First-principles data

zincblende BN, C_B–V_N complex, charge +1, spin 1/2, about C3v symmetry, nucleus: B with 4 N at 1.56 to 1.57 Å, 5.25 Å from the atom with the most spin, mean of 3 alike | r2SCAN on HSE06 geometries (remark: in a test radical the isotropic part was over 25% off the all-electron value) | isotropic ¹¹B hyperfine coupling constant 3.22 MHz | b(¹¹B) (A∥ = a + 2b) 0.55 MHz